Simulation summary

B3LYP-D4/C-PCM run on second intermediate in the aqueous oxidation of the Si-Si bond of SiF3-SiF3 (a cluster model of silicon) by H2O2, 3 further explicit waters, etchant at 1 mol/L, multistep oxidation; at this point: adduct finished: Si(central)–Si(leaving) bond length = 2.338 Å, d(Si–O) of the new bond = 1.702 Å, angle between the newly bound group and the leaving group at the reaction center = 123 degrees
DD-RSH-CAM run on MgO2Zn (Pmc2_1, No. 26), Nb substitutional on Zn (NbZn), ordered alloy (remark: less sure for a partly filled d or f shell; the host's gap may be too wide) finished: trap level E_t − E_v (3+/2+) = 3.38 eV, trap depth E_c − E_t (3+/2+) = 2.35 eV, trap level E_t − E_v (2+/1+) = 4.47 eV, trap depth E_c − E_t (2+/1+) = 1.26 eV
DD-PBE0 on HSE06 geometries run on Ge, N–C complex (NGe–CGe), at the measured lattice, charge 0, spin 1/2, about C3v symmetry, nucleus: Ge with 4 Ge at 2.45 Å, 5.78 Å from the atom with the most spin, mean of 3 alike (remark: the isotropic part lacks core polarization) finished: ⁷³Ge Fermi contact hyperfine interaction = -2.84 MHz, b(⁷³Ge) (hyperfine tensor with A∥ = a + 2b) = -0.87 MHz
GGA-PBEsol run on polar orthorhombic (Pca21) Hf0.25Zr0.75O2 with Al on 6.25% of the cation sites and compensating vacancies on 1.56% of the O sites, stress-free, one quasi-random Zr23Hf7Al2O63 cell, uniform polarization reversal with the polar and spacer layers swapping roles (remark: the same calculation in r2SCAN+rVV10 missed its lab check; real films switch at far lower fields) finished: intrinsic coercive field from the maximum slope of the switching path, forward = 6.9 MV/cm, intrinsic coercive field from the maximum slope of the switching path, backward = 4.0 MV/cm
LC-ωPBE-D3(BJ)/SMD//B3LYP-D4 run on the aqueous oxidation of the Si-Si bond of SiHF2-SiH3 (a cluster model of silicon) by H2O2 with HF, 3 further explicit waters, etchant at 1 mol/L, its parts already together, multistep oxidation (remark: this method missed its lab check) finished: largest free energy barrier at 25 °C measured from the reactants or any preceding minimum = 74.9 kJ mol⁻¹, log₁₀(k_TST/s⁻¹) per bond (25 °C, [preassociated etchant] = 1 M) = -0.3
harmonic transition-state theory on r2SCAN+rVV10//rev-vdW-DF2 run on O2* dissociation to 2 O* on CO/Ru(0001) at a coverage of 5.9 CO/nm², simulation cell of 1.02 nm² in the surface plane (remark: the same calculation in rev-vdW-DF2 missed its lab check on clean surfaces' barriers; any barrier to entering the layer is left out; no saddle, as the path falls straight to the products) finished: base-10 logarithm of the reaction probability per incident gas molecule at 300 °C, if not blocked by the layer = 0.0
HSE run on an O vacancy near the interface of nitrided SiO2 on Si(110), 3.4 Å into the amorphous SiO2 from interface 1, at a site bonded to 2 Si (remark: one site in one model) finished: total spin moment in charge state +2 = 0.00 μ_B, R_min(Si-Si) across the vacancy (charge +2) = 4.20 Å
r²SCAN run on amorphous In-Ga-Zn oxide (In:Ga:Zn = 2:1:1), In atom (bonded to 4 O; 3.86 Å from the defect) at interstitial H (charge -1; as a hydroxyl; nearest metals Zn at 2.6 Å, Ga at 2.7 Å, In at 2.7 Å, In at 2.7 Å and Zn at 3.1 Å) (remark: not checked against measurements; a learned potential made the glass; it may ionize in a larger cell; metals trap two of the electrons, and in HSE06 such forms are almost never as stable as charge +1; without the cell's charged background, about 0.2 eV higher per unit of positive charge; with the core hole its sign may differ) finished: In 1s binding energy shift in the initial-state approximation, relative to the In mean in the pristine film = 0.22 eV, initial-state In 1s core-level shift (CLS) from the same atom's binding energy in the pristine structure = 0.04 eV
r2SCAN on r2SCAN+rVV10 geometries run on a-As2Se3, reaction Se-Se + HCl → Se-Cl + H-Se of one molecule with one Se-Se bond, one bond chosen as typical (2.33 Å), attacked Se coordinated by 1 Se and 1 As, leaving Se by 1 Se and 1 As, angle to the bond 108° (remark: not checked against measurements; a learned potential made the glass) finished: energy of the unreacted molecule adjacent to the bond vs. the isolated molecule and guest-free glass = -0.02 eV
r2SCAN+rVV10 run on a-InGaZnO4, reaction Zn-O + NH3 → Zn-NH2 + H-O of one molecule with one Zn-O bond, at one 1.95 Å bond picked for a low transition state and for a low product, with the attacked Zn bonded to 4 O, and the leaving O to 2 Zn, 1 Ga and 1 In at angles of 90°, 104° and 157° to the bond (remark: this method missed its lab check on reaction energies; a learned potential made the glass; other bonds change too; the search is unsure in glasses with a metal; the attacked bond doesn't fully break) finished: product-state energy with the free molecule plus empty glass as the zero of energy (negative = more stable) = -0.43 eV
r²SCAN run on Hf0.75Zr0.25O2 with the monoclinic P21/c structure, Ba acceptors on 3.12% of the cation sublattice, O-site vacancies (1.56%) providing charge compensation, fully relaxed Hf23Zr8BaO63 supercell, one special quasi-random structure (remark: not checked against measurements) finished: energy relative to the polar orthorhombic Pca2_1 phase = -41.4 meV per formula unit
HSE06 on r2SCAN geometries run on amorphous Ga2O3, O atom (bonded to 3 Ga; 3.57 Å from the defect) at interstitial H (charge -1; as H on metal; nearest metals Ga at 1.7 Å, Ga at 1.8 Å, Ga at 2.6 Å, Ga at 2.9 Å and Ga at 3.2 Å) (remark: such values missed their lab check; a learned potential made the glass; usually not the lowest form at this charge) finished: NQCC C_Q for ¹⁷O = 4.97 MHz
r²SCAN run on InP, Ru substitutional on In (RuIn), net spin moment: 0 μB for charge +1, 1 μB for charge 0 finished: mass-weighted displacement ΔQ between charge states +1 and 0 = 2.33 amu^½ Å, peak atomic displacement for the +1/0 charge-state pair = 0.12 Å
collision-limit rate theory on PBE0-D3(BJ)//ωB97X-D3(BJ) run on gas-phase protolysis of the rhodium hexafluoroacetylacetonate Rh(hfac)(CO)2 by H2O2 to Rh(OOH)(CO)2 + enol Hhfac, Hhfac: hexafluoroacetylacetone (enol), hfac: hexafluoroacetylacetonate (remark: the same calculation in ωB97M-V missed its lab check on rates; no saddle was found, and the real rate may be far lower; a second search found a slower path, over a saddle) finished: decadic logarithm of an upper limit on the reaction rate constant in cm³ per molecule per second at 100 °C in the high-pressure limit = -21.5, decadic logarithm of an upper limit on the reaction rate constant in cm³ per molecule per second at 200 °C in the high-pressure limit = -18.5, decadic logarithm of an upper limit on the reaction rate constant in cm³ per molecule per second at 300 °C in the high-pressure limit = -16.5, decadic logarithm of an upper limit on the reaction rate constant in cm³ per molecule per second at 400 °C in the high-pressure limit = -15.1
optB88-vdW//rev-vdW-DF2 run on Al(C2H5)3 adsorbate on Al-terminated Al3Ta(110) bearing 5.7 Br atoms nm⁻², simulation cell of 1.4 nm² in the surface plane (remark: the same calculation in rev-vdW-DF2 missed its lab check on clean surfaces; an adsorbed state may be short-lived; it may split as it lands; it binds differently on the clean surface) finished: adsorption energy difference from the bare surface (positive if weaker) = 0.01 eV
TASK run on Al replacing Si near the interface of SiO2 on the polar Al0.25Ga0.75N surfaces, a-SiO2/Al0.25Ga0.75N(000-1) N-face, interface 2, 5.7 Å into the a-SiO2, site bonded to 4 O (remark: one site in one model; a metastable level in HSE06; includes a wider rearrangement of the stack; involves a charge at which the stack's own anions bond to each other; not converged with the cell's size; the same calculation in HSE06 missed its lab check) finished: thermodynamic charge-state transition energy (+2/+1) from the valence band top of Al0.25Ga0.75N = 0.06 eV
r2SCAN on HSE06 geometries run on GaN, Au interstitial (Au_i), charge 0, spin 1/2, about C1 symmetry, nucleus: N with 3 Ga at 1.92 to 1.95 Å and 1 Au at 2.04 Å, 2.7 Å from the atom with the most spin finished: e²Qq/h (¹⁴N) = 1.51 MHz, atomic spin population (Voronoi partitioning) = 0.115 electrons
r²SCAN run on dangling bond of Si3≡Si• type near the Si(001)/Al2O3 interface, 0.5 Å into the Si from interface 2, the lower (001) face of Si against Al2O3, total charge 0, reaction: Si• + NH3 → Si-NH2 + H (remark: one path at one site in one model; the bonds that change differ from those named; the end is hardly a minimum; the products have a lower arrangement; only H's modes are counted; not checked against measurements) finished: vibrational zero-point term in the forward activation barrier for ¹H = -0.237 eV, zero-point energy of the transition state minus that of the reactant state, with deuterium = -0.168 eV, zero-point shift of the backward barrier, protium = -0.039 eV, zero-point correction to the reverse barrier with deuterium = -0.027 eV, reaction ZPE change, products minus reactants, with ¹H = -0.198 eV, ZPE correction to ΔE_rxn with D in place of H = -0.140 eV
LAK on r2SCAN geometries run on amorphous In-Ga-Zn-O (In:Ga:Zn = 4:2:3), O atom (bonded to 1 In and 2 Zn; to 2 In and 2 Zn without the defect; 2.71 Å from the defect) at an O vacancy with one H 3.5 Å away (charge -1; as H on metal; the missing O was bonded to 3 In and 1 Zn; the metals nearest to the vacant site are In at 1.9 Å, In at 2.2 Å, In at 2.2 Å, In at 2.4 Å and Zn at 2.9 Å) (remark: such values missed their lab check; a learned potential made the glass; it may ionize in a larger cell; metals trap two of the electrons, and in HSE06 such forms are almost never as stable as charge +1) finished: NQCC C_Q for ¹⁷O = 3.59 MHz
HSE06-D3(BJ)//r2SCAN+rVV10 with a ωB97M-V cluster correction run on (101) surface of α-cristobalite SiO2 with 4.9 Q³ silanols per nm², reaction Ga-O-H* + SiH(NMe2)3 → Ga-O-SiH(NMe2)2* + HNMe2 (next cycle's ligand exchange; following O-H* + GaMe3 → O-GaMe2* + CH4 and then O-GaMe2* + H2O → O-GaMe(OH)* + CH4 and then O-GaMe(OH)* + H2O → O-Ga(OH)2* + CH4; the grafted Ga is bonded to one O and one OH of the surface), periodic cell with a 1.63 nm² cross section (remark: not checked against measurements; includes a rearrangement of the surface; the starting surface has a lower form) finished: binding energy of the reactant to the surface (negative if bound) = -1.31 eV
HSE run on 2H-MoTe2 (P6_3/mmc, No. 194), Er substitutional on Mo (ErMo) (remark: a charge may not be stable; not checked against measurements) finished: minimum stable charge q_min = -3 e
PBEsol ΔSCF on r2SCAN geometries run on rhombohedral AlLaO3 (R-3c, No. 167), vacancy–Sr complex (VO–SrLa), charge +1, atom: O with 2 Al at 1.86 to 1.95 Å, 3 La at 2.65 to 2.70 Å and 1 Sr at 2.78 Å, 2.6 Å from the defect (remark: such values missed their lab check) finished: O 1s BE shift vs. pristine crystal = 0.26 eV
transition-state theory with Eckart tunneling on PBE0-D3(BJ)//ωB97X-D3(BJ) run on the gas-phase protolysis SiH(CH3)3 + CH3CH2OH → SiH(CH3)2(OCH2CH3) + CH4 (remark: the same calculation in ωB97M-V missed its lab check on rates) finished: log10(k_∞/cm³ molecule⁻¹ s⁻¹) at 100 °C = -37.6, log10(k_∞/cm³ molecule⁻¹ s⁻¹) at 200 °C = -32.8, log10(k_∞/cm³ molecule⁻¹ s⁻¹) at 300 °C = -29.6, log10(k_∞/cm³ molecule⁻¹ s⁻¹) at 400 °C = -27.4
r2SCAN+rVV10 run on bare TiN(100), Cl atom (bonded to Ti of the surface; one of 2 alike) of intact adsorbed GaCl3, coverage 0.86 per nm² (remark: partly dissociated, with a bond stretched by over 18%; at best metastable, as a reacted form is lower) finished: d(Cl–Ti_surf) = 2.45 Å, vertical offset Δz from the highest non-H atom of the pre-adsorption surface = 2.4 Å